{"formula": "Al2Te5", "sg": "C2/m", "xc": "PBEsol", "formation energy [eV per atom]": -0.1}